Simulation summary

Within rev-vdW-DF2 on r²SCAN+rVV10 geometries, the reaction Si-O + CH3OH → Si-OCH3 + H-O of one molecule with one Si-O bond in OSG network (SiCOH) of composition Si32C16O48H32 whose bridging units are 25% CH2 (attack at the Si of one SiO4 unit, 1.62 Å bond taken as typical, leaving O shared by 2 Si with a bridging angle of 128°) (remark: barely checked against measurements; the glass is a bond-switching model; probably about 0.2 eV too low, to judge by coupled cluster on molecules) is found to have a transition state energy ETS (referenced to the free gas and pristine glass) of 1.59 eV and a ΔE‡ relative to the molecule's lowest minimum beside the bond of 2.04 eV.